Computed values

ZrGa$_{2}$ (P6/mmm, No. 191), applied [0001]–[11$\bar{2}$0] shear of +1.5%
functional: MACE-MPA-0 (machine-learned potential)
lowest zone-centre optic mode frequency (negative when imaginary): -27.77 cm⁻¹

21R-SiC (R3m), +3.6% uniaxial strain along [1-100]
functional: DFT-PBEsol
lowest zone-centre optic mode frequency (negative when imaginary): 120.5 cm⁻¹
orientationally averaged electronic relative permittivity ε$_{r}$,∞: 7.265
n$_{∞}$ (orientational average): 2.695
measured: unstrained SiC (phase not stated): electronic permittivity 6.7 (table mostly at 300 K), refractive index 2.67 (infrared)

Mg$_{7}$Se$_{2}$Te$_{5}$ (R3m, No. 160)
functional: PET-MAD-S 1.6 (machine-learned potential)
lowest zone-centre optic mode frequency (negative when imaginary): 20.94 cm⁻¹

CoCr$_{2}$SnO$_{6}$ (R3, No. 146)
functional: DFT (r2SCAN)
lowest zone-centre optic mode frequency (negative when imaginary): 166.8 cm⁻¹

VPt5 (P4/mmm)
functional: DFT (r2SCAN)
lowest zone-centre optic mode frequency (negative when imaginary): 46.51 cm⁻¹

HfZr$_{4}$MoN$_{6}$ (P3m1, No. 156)
functional: PET-MAD-S 1.6 (machine-learned potential)
lowest zone-centre optic mode frequency (negative when imaginary): 71.49 cm⁻¹

MgAg2SnSe4 (P-42m), +3% uniaxial strain along [001], other dimensions held
functional: DFT-PBEsol
lowest zone-centre optic mode frequency (negative when imaginary): 12.40 cm⁻¹

BaSrMgSb2 (Cmc21)
functional: DFT (r2SCAN)
lowest zone-centre optic mode frequency (negative when imaginary): 55.92 cm⁻¹

HfNi$_{5}$ (Cmmm, No. 65), -1.5% isotropic strain within the (100) plane
functional: DFT-PBEsol
lowest zone-centre optic mode frequency (negative when imaginary): 124.3 cm⁻¹

KCdClBr2 (P21/m), on the lattice of RbCdClBr2
functional: DFT (r2SCAN)
lowest zone-centre optic mode frequency (negative when imaginary): 39.89 cm⁻¹
orientationally averaged electronic relative permittivity ε$_{r}$,∞: 2.978
n$_{∞}$ (orientational average): 1.726

LaRhAl$_{4}$Si$_{2}$ (P4/mmm, No. 123)
functional: DFT-PBEsol
lowest zone-centre optic mode frequency (negative when imaginary): 98.32 cm⁻¹
phonon contribution to the basal-plane electrical resistivity at 300 K: 29.70 μΩ-cm
phonon-limited electrical resistivity ρ$_{c}$ at 300 K: 48.47 μΩ-cm
electron-phonon coupling strength λ: 0.454
300 K electron mean free path: 6.743 nm

Mg4PdSn (I422)
functional: hybrid DFT (HSE06)
lowest zone-centre optic mode frequency (negative when imaginary): 77.05 cm⁻¹

Ga4BSb5 (R3m), on the lattice of Al4BSb5
functional: DFT (r2SCAN)
lowest zone-centre optic mode frequency (negative when imaginary): 36.93 cm⁻¹

NiAs-type chromium monotelluride
functional: DFT-PBEsol
lowest zone-centre optic mode frequency (negative when imaginary): 126.7 cm⁻¹

Al5N2P2Sb (R3m), +2.25% uniaxial strain along [11-20], other dimensions held
functional: DFT (r2SCAN)
lowest zone-centre optic mode frequency (negative when imaginary): 53.20 cm⁻¹

Tl$_{2}$Ga$_{2}$AlSb$_{5}$ (R3m, No. 160)
functional: PET-OMAD-S (machine-learned potential)
lowest zone-centre optic mode frequency (negative when imaginary): 18.97 cm⁻¹

beta-beryllium oxide, +4.5% isotropic strain within the (110) plane
functional: AM05
lowest zone-centre optic mode frequency (negative when imaginary): 195.4 cm⁻¹
orientationally averaged electronic relative permittivity ε$_{r}$,∞: 3.065
n$_{∞}$ (orientational average): 1.751
measured: unstrained BeO (alpha, P63mc): electronic permittivity 3 (300 K, approximate); unstrained BeO (hexagonal, P63mc): refractive index 1.719 (293 K)

LaSbO$_{3}$ (R3m, No. 160)
functional: DFT (r2SCAN)
lowest zone-centre optic mode frequency (negative when imaginary): 122.0 cm⁻¹
mean κ$_{lat}$ (T = 300 K): 2.745 W m-1 K-1
in-plane (⊥ c) lattice thermal conductivity at 300 K: 3.091 W m-1 K-1
phonon thermal conductivity along the c-axis at 300 K: 2.052 W m-1 K-1
average lattice thermal conductivity of the isotopically pure crystal at 300 K: 2.748 W m-1 K-1

Nb$_{4}$Cu$_{3}$ (P6/mmm, No. 191)
functional: hybrid DFT (HSE06)
lowest zone-centre optic mode frequency (negative when imaginary): 102.7 cm⁻¹

ZrRuTe (F$\bar{4}$3m, No. 216)
functional: DFT (LDA)
lowest zone-centre optic mode frequency (negative when imaginary): 186.8 cm⁻¹
optical birefringence (extraordinary minus ordinary): 0.000

germanium ditelluride (Fdd2, No. 43)
functional: DFT (r2SCAN)
lowest zone-centre optic mode frequency (negative when imaginary): 14.54 cm⁻¹

W$_{2}$Pt (I4/mcm, No. 140)
functional: MACE-MPA-0 (machine-learned potential)
lowest zone-centre optic mode frequency (negative when imaginary): 34.70 cm⁻¹

ordered W$_{0.25}$Mo$_{0.75}$S$_{2}$ (P$\bar{6}$m2, No. 187), applied [1$\bar{1}$00]–[0001] shear of +1.12%
functional: PET-OMAD-S+D3(BJ) (machine-learned potential)
lowest zone-centre optic mode frequency (negative when imaginary): 23.61 cm⁻¹

CdSnSe (P3m1)
functional: hybrid DFT (HSE06)
lowest zone-centre optic mode frequency (negative when imaginary): 60.66 cm⁻¹